First-principles data

1. Cd3Hg2S4Te (space group Imm2): Stillinger-Weber (force field) frequency of the lowest Γ-point optical mode (negative values denote imaginary frequencies) 44.26 cm⁻¹
2. BaIrIn2 (space group R3m): PET-MAD-S 1.6 (machine-learned potential) frequency of the lowest Γ-point optical mode (negative values denote imaginary frequencies) 69.05 cm⁻¹
3. YLuS3 (space group Cmcm): GGA-PBEsol frequency of the lowest Γ-point optical mode (negative values denote imaginary frequencies) 52.73 cm⁻¹
4. V3CoNi2Si3 (space group P3m1): GGA-PBEsol frequency of the lowest Γ-point optical mode (negative values denote imaginary frequencies) 87.29 cm⁻¹
5. Ge6TeSe5 (space group Cm): SevenNet-0 (machine-learned potential) frequency of the lowest Γ-point optical mode (negative values denote imaginary frequencies) 47.55 cm⁻¹
6. Fe7Ni2 (space group P-3m1): EAM (force field) frequency of the lowest Γ-point optical mode (negative values denote imaginary frequencies) 111.8 cm⁻¹
7. ZnSn2Bi (space group R3m): GGA-PBEsol frequency of the lowest Γ-point optical mode (negative values denote imaginary frequencies) 63.39 cm⁻¹
8. W3S4Te2 (space group Cm): rVV10 frequency of the lowest Γ-point optical mode (negative values denote imaginary frequencies) 81.19 cm⁻¹
9. MgNbRuAl (space group F-43m): GGA-PBEsol frequency of the lowest Γ-point optical mode (negative values denote imaginary frequencies) 186.9 cm⁻¹
10. Ta4FeRh (space group P4/mcc): SevenNet-0 (machine-learned potential) frequency of the lowest Γ-point optical mode (negative values denote imaginary frequencies) 65.92 cm⁻¹
11. VIrCuGa (space group F-43m): r²SCAN frequency of the lowest Γ-point optical mode (negative values denote imaginary frequencies) 109.0 cm⁻¹
12. HfTaNiSi2 (space group C2/m): PET-OMat-S (machine-learned potential) frequency of the lowest Γ-point optical mode (negative values denote imaginary frequencies) 95.59 cm⁻¹
13. Fe3Co4 (space group I4/mmm): EAM (force field) frequency of the lowest Γ-point optical mode (negative values denote imaginary frequencies) 126.4 cm⁻¹
14. HgZn2Te3 (space group P3m1): Stillinger-Weber (force field) frequency of the lowest Γ-point optical mode (negative values denote imaginary frequencies) 37.43 cm⁻¹
15. ZnWN2 (space group P6_3/mmc): GGA-PBEsol frequency of the lowest Γ-point optical mode (negative values denote imaginary frequencies) 49.77 cm⁻¹
16. Hf4AuGeN2 (space group P-6m2): MACE-MPA-0 (machine-learned potential) frequency of the lowest Γ-point optical mode (negative values denote imaginary frequencies) 41.41 cm⁻¹